clean Ru(0001) surface versus an a-SiO2 surface with 4.1 OH groups per nm², initial uptake of tricarbonyl(trimethylenemethane)ruthenium after the inhibitor iodoethane (100 Pa; a full layer wherever it stays), precursor at 10 Pa / transition-state theory on rev-vdW-DF2//r²SCAN+rVV10 (no better than guessing on published processes) (remark: this method missed its lab check on sticking probabilities; first steps on ideal surfaces, not a film's selectivity; one patch of a glass that a learned potential made; the reference surface relaxed to a lower form; the slab has a lower form; this approach missed its lab check on selectivity; uptake on Ru(0001) is rough) / log10 of the ratio of the uptake rate on Ru(0001) to that on SiO2 at 150 °C: -5.0